First-principles data

| Crystal | Symmetry | Method | Formation energy [eV per atom] |
|---|---|---|---|
| PrZnSbO | P4/nmm | DFT (r2SCAN) | -1.83 |
| Hg2TeS | R3m, No. 160 | r2SCAN+rVV10 | -0.14 |
| LiSnI3 | Cmc2_1, No. 36 | HSE06+D3 | -0.82 |
| Ca7Ga3N2 | Cmmm, No. 65 | DFT (r2SCAN) | -0.70 |
| Ni2CuSi4 | R-3m, No. 166 | DFT (r2SCAN) | -0.28 |
| ZrNiGa | P-62m, No. 189 | DFT (r2SCAN) | -0.69 |
| SnGe4O9 | C2, No. 5 | DFT (r2SCAN) | -1.69 |
| Sm3Mg2In | P4/mmm, No. 123 | DFT (r2SCAN) | -0.30 |